Simulation summary

the reaction CH3CH* → CH3* + CH* on Al/Cu-terminated η2-CuAl(001) (axes b < c < a) by rev-vdW-DF2 => C···C distance in the TS, breaking bond 2.12 Å, magnitude of the TS imaginary frequency with the slab atoms held fixed 469 cm-1, q$_{ads}$(TS), net Bader charge -1.50 e, ZPVE correction to the forward barrier height -0.08 eV
CCHCCC* dissociation into CCHCC* and C* on the Al/Ru-terminated RuAl(110) surface by rev-vdW-DF2 => C···C distance in the TS, breaking bond 1.95 Å, magnitude of the TS imaginary frequency with the slab atoms held fixed 479 cm-1, q$_{ads}$(TS), net Bader charge -2.15 e, ZPVE correction to the forward barrier height -0.05 eV
CH$_2$CH* → CH$_2$* + CH* on Co/Si-terminated CoSi$_2$(110) by rev-vdW-DF2 => C···C distance in the TS, breaking bond 2.06 Å, magnitude of the TS imaginary frequency with the slab atoms held fixed 376 cm-1, q$_{ads}$(TS), net Bader charge -1.66 e, ZPVE correction to the forward barrier height -0.07 eV